Simulation summary

crystal & symmetry & measured & functional & remark & result \\
\hline
CoCu$_2$O$_6$Te & C2/c & - & HSE06 & - & calculated smallest direct band-gap energy E$_g$,dir 1.95 eV \\
MgO$_{12}$V$_5$ & P1 & - & r²SCAN+U & - & electron DOS effective mass 3.6 m_0; N$_c$ at 300 K 1.7e+20 per cm³; ΔE to next CB (same spin) 0.09 eV; energy of the opposite-spin conduction band minimum above the CBM 0.27 eV; effective hole mass 6.7 m_0; valence-band density-of-states effective mass 6.1 m_0 \\
Ba$_2$OSiSr & P4/mmm & - & r²SCAN+rVV10 & - & avg. Bader charge (Ba) 1.20 e; avg. Bader charge (Sr) 1.36 e; avg. Bader charge (Si) -2.25 e; avg. Bader charge (O) -1.51 e \\
AuFe$_3$Pd$_{12}$ & P4/mmm & - & r2SCAN & - & product of resistivity and electron mean free path along the least favourable axis 15.0 ×10⁻¹⁶ Ω m²; current spin polarization 54 % \\
CrCsSe$_3$Zn & P2$_1$/m & - & r²SCAN+rVV10 & - & volume per atom 26.6 Å³ per atom \\
La9Ni5O19 & Fmm2 & - & r²SCAN+U & - & incompressibility 132 GPa \\
Au$_8$Sn$_3$ & C2/m & - & r2SCAN & - & colour parameter L* 86; a* 1; CIELAB b* (+ yellow, − blue) 3; C* value in CIELAB color space 3 \\
Cl$_3$Nd$_3$O$_6$U & P6$_3$/m & - & HSE06 & 4f levels left out & calculated smallest direct band-gap energy E$_g$,dir 3.00 eV; calculated energy gap including spin-orbit interaction 2.73 eV; calculated direct band gap with SOC 2.73 eV \\
AgBa$_2$GaMg$_6$ & R-3m & - & r2SCAN & - & Drude plasma frequency 2.70 eV; RMS Fermi velocity 4.08 ×10⁵ m/s; product of resistivity and mean free path 28.6 ×10⁻¹⁶ Ω m²; minimum plasma frequency 2.01 eV; ω$_p$,max 2.98 eV; ρλ along the most favorable axis 23.9 ×10⁻¹⁶ Ω m² \\
BaPdTe & I4$_1$md & - & r²SCAN+rVV10 shifted to the HSE06 gap & - & refractive index at 589 nm (E ⊥ c) 3.55; refractive index for 589 nm light polarised parallel to the c-axis 4.69 \\
OSbSc$_2$ & Pmmn & - & r2SCAN & - & avg. Bader charge (Sc) 1.65 e; avg. Bader charge (Sb) -1.81 e; avg. Bader charge (O) -1.50 e \\
Cs$_2$S$_2$SeSi & C2/m & - & r²SCAN + spin-orbit coupling & - & VB spin splitting 0.00 meV; spin-splitting parameter α of the valence band 0.00 eV Å; SOC-induced conduction-band spin splitting 0.00 meV; conduction-band spin-splitting coefficient α 0.00 eV Å \\
InScSe$_3$Zn & Cmcm & - & r²SCAN+rVV10 & - & electron DOS effective mass 4.0 m_0; N$_c$ at 300 K 2e+20 per cm³; CB1–CB2 separation 0.00 eV; effective hole mass 0.80 m_0; valence-band density-of-states effective mass 1.3 m_0; effective density of states in the valence band at 300 K 3.9e+19 per cm³ \\
AgCr$_2$CuO$_4$ & P-6m2 & - & r²SCAN+U & - & volume per atom 11.4 Å³ per atom \\
Cr$_4$TaZr & F-43m & - & r2SCAN & - & avg. Bader charge (Zr) 1.39 e; avg. Bader charge (Ta) 0.50 e; avg. Bader charge (Cr) -0.47 e \\
A-site-ordered spinel Cr$_4$FeLiO$_8$ & - & Li0.5Fe0.5Cr2O4 (alloy, spinel, F-43m): saturation moment per atom 0.0143 μB (0 K) & r²SCAN+U & - & net spin moment 0.07 μB/atom \\
MoNb$_6$Ru$_3$ & P2$_1$/m & - & r2SCAN & - & avg. Bader charge (Nb) 0.72 e; avg. Bader charge (Mo) -0.63 e; avg. Bader charge (Ru) -1.24 e \\
Ti3Sb & Pmmn & - & r2SCAN & - & ΔH$_f$ -0.38 eV per atom \\
Mn & C2/m & Mn (α-Mn, I-43m): ordered moment 1.78 μB (for Mn, second of four inequivalent moments) & r2SCAN & - & maximum local spin magnetic moment μ$_{spin}$ within a sphere 3.79 μB \\
Nb$_2$TaTe$_8$W & Imm2 & - & r²SCAN+rVV10 & - & avg. Bader charge (Ta) 1.29 e; avg. Bader charge (Nb) 1.20 e; avg. Bader charge (W) 0.72 e; avg. Bader charge (Te) -0.55 e \\
C$_6$H$_8$O$_4$Zn & P-1 & - & r²SCAN+rVV10 & - & elastic tensor component C$_{11}$ 48.4 GPa; elastic tensor component C$_{12}$ 17.1 GPa; elastic tensor component C$_{13}$ 12.7 GPa; elastic tensor component C$_{22}$ 46.0 GPa; elastic tensor component C$_{23}$ 10.0 GPa; elastic tensor component C$_{33}$ 31.7 GPa \\
Ba8Pd3Au2 & Cmmm & - & r2SCAN & - & calculated energy gap including spin-orbit interaction 0.00 eV \\
Mn$_2$PdTe$_6$ & P-31m & - & r²SCAN + spin-orbit coupling & - & magneto-crystalline anisotropy energy density K$_{MCA}$ 1.21 MJ/m³; MCA energy 0.87 meV per magnetic atom; anisotropy field B$_a$ 9.3 T; hardness parameter κ 3.76; theoretical limit of the magnetic energy product (BH)_max 21 kJ/m³; spin-only saturation magnetization μ₀M_s 0.33 T \\
RbSrMnI5 & C2/c & - & r²SCAN+U+rVV10 & - & avg. Bader charge (Rb) 0.85 e; avg. Bader charge (Sr) 1.55 e; avg. Bader charge (Mn) 1.18 e; avg. Bader charge (I) -0.72 e \\